DFT results

PBE gives monoclinic zinc hexafluorostannate (ZnSnF$_{6}$) [Pm, No. 6] a minimum first-shell distance around Zn of 1.839 Å and a maximum distance from Zn to its first-shell neighbors of 2.109 Å.

r2SCAN gives MgCd2ZnTe4 [Pm] a minimum first-shell distance around Zn of 2.674 Å and a maximum distance from Zn to its first-shell neighbors of 2.714 Å.